First-principles data

formula	system	method	remark	result
hydroxylated m-HfO₂(1̄11) slab with 2.3 singly coordinated and 2.3 bridge-bonded OH groups per nm² of surface	surface O atom (bonded to Hf, and to Si of the adsorbate; accepting an H bond from O; level with the adsorbate-free surface's top heavy atom) beside the adsorbed product of the step O-Si(OEt)3* + H2O → O-Si(OH)(OEt)2* + EtOH (earlier: Si(OEt)4 binds at O-H and loses OEt as EtOH), at a coverage of 0.76/nm²	PBEsol ΔSCF on r²SCAN+rVV10 geometries	its lab check passed, but had no case like this; the product may have lower forms	BE(O 1s) relative to E_vac of the surface prior to adsorption (single-line experimental calibration) 535.37 eV; oxygen 1s core-electron binding energy shift (ΔCEBE) from the same level in the substrate 0.02 eV
low-cristobalite SiO₂ (101) facet terminated by single silanols at 4.9/nm²	O atom (in GeH3O3; bonded to 2 O) of the adsorbed product of the step O-GeH3* + O3 → O-GeH2(OOOH)* (earlier: Ge2H6 binds at O-H and loses GeH3 as GeH4; GeH3 = germyl), at a coverage of 0.61/nm²	r²SCAN ΔSCF on r²SCAN+rVV10 geometries	its lab check passed, but had no case like this; the product may have lower forms; less sure, as electrons probably drifted into a level that the hole pulls down	BE(O 1s) relative to E_vac of the surface prior to adsorption (single-line experimental calibration) 540.99 eV; oxygen 1s core-electron binding energy shift (ΔCEBE) from the same level in the substrate 3.02 eV; final-state term of ΔEB(O 1s) relative to the substrate peak -0.07 eV